First-principles data

## AlH(Me-amd) adsorbed on Rh(111), Me-amd: N,N'-dimethylacetamidinate
rev-vdW-DF2 results
Al-H bond length within the adsorbate: 1.99 Å

## AlH(N(CH3)2)2 adsorbed on Al/Ni-terminated NiAl(110)
rev-vdW-DF2 results
Al-H bond length within the adsorbate: 1.82 Å